## MgCd2HgTe4 (Pm, no. 6), copper on the magnesium site, 1 in 4
r2SCAN+D3(BJ) results
remark: doubtful
substitution energy: 2.47 eV

## Ni2Ge (P6_3/mmc, no. 194), manganese on the germanium site, 1 in 12
GGA-PBEsol results
substitution energy: 1.12 eV

## Sr2PdAg (P4/mmm, no. 123), lanthanum on the strontium site, 1 in 16
HSE06 results
substitution energy: -0.31 eV

## Sr2Zn4AlSn3 (C222, no. 21), gallium on the zinc site (site 2 of 3), 1 in 12
PET-MAD-S 1.6 (machine-learned potential) results
substitution energy: 0.22 eV

## CaYRh4Ge4 (Cmmm, no. 65), iridium on the rhodium site, 1 in 12
PET-OMat-S (machine-learned potential) results
substitution energy: 0.30 eV

## KAsSe2 (Cc, no. 9), iodine on the selenium site (site 2 of 4), 1 in 16
AM05 results
remark: doubtful: it includes the strain energy of another functional's geometry
substitution energy: 0.43 eV

## In3AlN3As (P3m1, no. 156), tin on the arsenic site, 1 in 4
PET-OMAD-S (machine-learned potential) results
substitution energy: 1.69 eV

## Ni2SbTe3 (P-3m1, no. 164), manganese on the nickel site (next to 6 Te), 1 in 12
OFR2 results
remark: doubtful: it includes the strain energy of another functional's geometry
substitution energy: 0.20 eV

## TiTaMo2 (P4/mmm, no. 123), hafnium on the tantalum site, 1 in 8
r2SCAN+SOC results
substitution energy: 0.63 eV

## BaPdGa6 (P4/mmm, no. 123), lithium on the palladium site, 1 in 4
GGA-PBEsol results
substitution energy: 1.42 eV

## α-Na2UO4, magnesium on the sodium site, 1 in 8
HSE06 results
substitution energy: -0.31 eV

## La3CrAlS7 (P63), As substituting for S (site 1 of 3), 1 in 14
HSE06 results
remark: doubtful: it includes the strain energy of another functional's geometry
substitution energy: 2.73 eV

## Cr3Si (Pm-3n), Mn substituting for Cr, 1 in 24
r²SCAN results
substitution energy: 0.21 eV

## Bi2O2ClBr (P4mm), Cd substituting for Bi (site 2 of 2), 1 in 8
PET-OMat-S+D3(BJ) (machine-learned potential) results
substitution energy: 1.22 eV

## YGe2NbO8 (I-4m2, no. 119), iron on the germanium site (site 1 of 2), 1 in 6
r²SCAN results
substitution energy: 2.06 eV

## K2BaSnI6 (R3, no. 146), rubidium on the potassium site (site 1 of 2), 1 in 6
MACE-MPA-0 (machine-learned potential) results
substitution energy: -0.04 eV

## K3NaMo2O8 (P-3m1), S substituting for O (3-fold site), 1 in 24
LDA results
remark: doubtful: it includes the strain energy of another functional's geometry
substitution energy: 2.56 eV

## PdSe (P4_2/m, no. 84), zirconium on the palladium site (site 2 of 3), 1 in 16
MACE-MPA-0 (machine-learned potential) results
substitution energy: -1.65 eV

## IrPtNi2Al4 (Cm, no. 8), copper on the nickel site (next to 8 Al, 4 Ir, 1 Ni and 1 Pt), 1 in 8
GGA-PBEsol results
substitution energy: 0.70 eV

## Ag3Cu2NiSn2 (P-4m2), Au substituting for Ni, 1 in 4
HSE06 results
remark: doubtful: it includes the strain energy of another functional's geometry
substitution energy: -0.27 eV

## ZrRuAl (P31m, no. 157), cadmium on the aluminum site, 1 in 9
PET-OMAD-S (machine-learned potential) results
substitution energy: 1.24 eV

## Sn3Ge3Si (Cm), In substituting for Sn (site 5 of 6), 1 in 18
PET-OMAD-S (machine-learned potential) results
substitution energy: 0.24 eV

## Fe4Al3B2 (P4/mmm), Si substituting for Al (next to 2 Al, 4 B and 8 Fe), 1 in 12
r2SCAN+rVV10 results
substitution energy: 0.12 eV

## In2GaP2As (Cm, no. 8), germanium on the phosphorus site (site 2 of 4), 1 in 12
r²SCAN results
substitution energy: 1.68 eV

## LaCu2BiO2Se2 (P4mm, no. 99), antimony on the bismuth site, 1 in 4
OFR2 results
remark: doubtful: it includes the strain energy of another functional's geometry
substitution energy: 0.22 eV

## BaTiO3 (C222_1, no. 20), platinum on the titanium site (site 1 of 2), 1 in 6
r²SCAN results
substitution energy: 8.31 eV

## Ca3ZnAl3Sn2 (P31m, no. 157), indium on the tin site, 1 in 12
LDA results
remark: doubtful: it includes the strain energy of another functional's geometry
substitution energy: 0.41 eV

## BeZn3Te4 (P-43m, no. 215), cadmium on the zinc site, 1 in 12
GGA-PBEsol results
substitution energy: 0.16 eV

## wurtzite AlN (P63mc), Cr substituting for Al, 1 in 36
r2SCAN+rVV10 results
substitution energy: 3.54 eV

## NiCN2 (Cmcm), As substituting for N, 1 in 16
PET-OMat-S (machine-learned potential) results
substitution energy: 2.70 eV

## Au6AgSn5 (Pm, no. 6), zinc on the silver site, 1 in 4
HSE06 results
substitution energy: -0.45 eV

## MgTa2S4 (Imm2, no. 44), antimony on the sulfur site (4-fold site), 1 in 20
PET-MAD-S 1.6 (machine-learned potential) results
substitution energy: 2.92 eV